YCrF₆ (C2/m, no. 12) / r2SCAN+U+rVV10 (remark: elastically unstable) / density 4.16 g cm⁻³
CaRhPd₂Ga₄ (R3̄m, no. 166) / r²SCAN / Ca 3d PDOS at EF (states/eV/Ca atom) 0.33 / Rh 4d PDOS at EF (states/eV/Rh atom) 0.70 / Pd 4d PDOS at EF (states/eV/Pd atom) 0.27 / Ga 4s PDOS at EF (states/eV/Ga atom) 0.071 / Ga 4p PDOS at EF (states/eV/Ga atom) 0.36
SrIn6Sn2 (P4/mmm) / r²SCAN / closest Sn–Sn contact distance 2.95 Å / nearest-neighbour bond length d(In–Sn) 3.09 Å / closest In–In contact distance 3.25 Å / nearest-neighbour bond length d(Sr–Sn) 3.57 Å
MnGeAsO (P4/nmm, no. 129) / r2SCAN+rVV10 / real part of the dielectric constant at a wavelength of 633 nm 6.6 / ε2 at 633 nm 8.1
RbNa₂Si₁₇ (Fd3̄m, no. 227) / r²SCAN / density of states at the Fermi level 0.26 per eV per atom
CaRhGa3 (I4mm) / r²SCAN / imaginary dielectric function ε2 (interband only) at 0.5 eV 51 / imaginary dielectric function ε2 (interband only) at 0.75 eV 49 / imaginary dielectric function ε2 (interband only) at 1 eV 42 / imaginary dielectric function ε2 (interband only) at 1.25 eV 36 / imaginary dielectric function ε2 (interband only) at 1.5 eV 30 / imaginary dielectric function ε2 (interband only) at 2 eV 14
Tl₃YbS₃ (P2₁/m, no. 11) / r2SCAN+rVV10 shifted to the HSE06 gap / principal refractive index at 589 nm (13° from b) 1.97 / refractive index at 589 nm in a direction 14° from the a axis 1.70 / index of refraction at 589 nm for light polarized 7° from the c-axis 2.68
MnPd₂As (Fm3̄m, no. 225) / r2SCAN + SOC / spin magnetization 0.82 T
Sr5In9 (R-3m) / r²SCAN / shear modulus μ 21.4 GPa / elastic modulus 53.9 GPa / negative ratio of transverse to axial strain 0.26 / density 5.77 g cm⁻³ / bulk modulus (K) 37.8 GPa / elastic anisotropy index Aᵁ 0.48
CrMnZn (Imm2, no. 44) / r²SCAN / shear modulus μ 60.9 GPa / elastic modulus 150 GPa / negative ratio of transverse to axial strain 0.23 / density 6.70 g cm⁻³ / bulk modulus (K) 93.1 GPa / elastic anisotropy index Aᵁ 3.5
Ba₃Mg₃Zn₈ (Immm, no. 71) / r²SCAN / Ba 5d PDOS at EF (states/eV/Ba atom) 0.91 / Zn 3d PDOS at EF (states/eV/Zn atom) 0.005
CsNpI₆ (R3̄m, no. 166) / r2SCAN+U / density of states at the Fermi level 0.43 per eV per atom